{"formula": "CuP10", "sg": "P-1", "case": "(100) surface, ending in 4 P over 3 P, from the bulk band edges", "xc": "r²SCAN+rVV10", "ionization potential [eV]": 5.14}
{"formula": "zinc tin selenide Zn2SnSe4", "sg": "I-42m", "case": "(001) slab, terminated by half a plane of Sn over 2 Se, from the bulk band edges", "xc": "DFT-HSE06", "ionization potential [eV]": 5.67}
{"formula": "(101)-oriented GeSi3 surface", "sg": "P-4m2", "case": "terminated by GeSi over 2 Si, from the bulk band edges", "xc": "DFT-HSE06", "ionization potential [eV]": 5.37}
{"formula": "Cu2In2SeS3", "sg": "C2", "case": "(001) surface, ending in S over In, from the bulk band edges", "xc": "DFT-r2SCAN", "ionization potential [eV]": 5.29}
{"formula": "strontium silver fluoride Sr4AgF10", "sg": "R-3m", "case": "(01-15) slab, terminated by 5 F over Sr4Ag, from the bulk band edges", "xc": "DFT-r2SCAN", "ionization potential [eV]": 6.23}
{"formula": "(-111)-oriented Li4TeO5 surface", "sg": "P-1", "case": "terminated by Li over Li and O, from the bulk band edges", "xc": "DFT-HSE06", "ionization potential [eV]": 7.15}
{"formula": "(010)-oriented BaSiN2 surface", "sg": "Cmce", "case": "terminated by Ba over 2 N, from the bulk band edges", "xc": "DFT-r2SCAN", "remark": "The ionisation energy lies outside the usual range, so it may be wrong", "ionization potential [eV]": 1.63}
{"formula": "bismuth zinc fluoride Bi2ZnF12", "sg": "P-1", "case": "(011) slab, terminated by F over F and F, from the bulk band edges", "xc": "r²SCAN+rVV10", "ionization potential [eV]": 11.13}